DFT results

compound & symmetry & case & theory & remark & result \\
\hline
Th3In5 & Cmcm & Hg substituting for In (site 2 of 3), 1 in 20 & r²SCAN & - & substitution energy 0.21 eV \\
CdAl2SO3 & R-3m, no. 166 & Ag incorporated on the Cd sublattice, substituted fraction x = 1/4 & HSE & - & calculated widest gap near the Fermi level 1.665 eV; calculated gap between filled and empty levels 0.627 eV; net spin moment of the cell 0.979 μB; largest spin moment on one atom 0.281 μB \\
Ga4Al4P3As5 & Pm & neutral Ga vacancy (site 4 of 4), 32-atom cell, from the pure elements & GGA-PBEsol & doubtful & defect formation energy 3.83 eV \\
SnSi2Ge3(100) surface & I-4m2, no. 119 & slab thickness 4.0 Å, H-passivated & GGA-PBE & - & ionization potential 4.72 eV \\
AlGaO3 & R3c & (11-20) surface, 9.7 Å film & HSE06@PBE & - & electron affinity 4.24 eV \\
Ta2WSi6(001) surface & C222, no. 21 & 6.6 Å thick film & GGA-PBEsol & doubtful: it includes the strain energy of another functional's geometry & surface energy 2.61 J/m² \\
monoclinic Cr3Se4(001) surface & C2/m, no. 12 & 5.7 Å thick film & GGA-PBE & - & surface energy 0.88 J/m² \\
rock-salt potassium fluoride(001) surface & - & 5.3 Å thick film & GGA-PBEsol & - & surface energy 0.19 J/m² \\